When SiMe3Cl adsorbed on Ir(111), with a quarter layer of O in fcc hollows (2×2) (coverage 0.98 per nm², intact) is calculated with rev-vdW-DF2 (remark: at best metastable, as a reacted form is lower in r2SCAN+rVV10), the shortest Cl(adsorbate)-Ir(surface) bond length is 2.56 angstrom.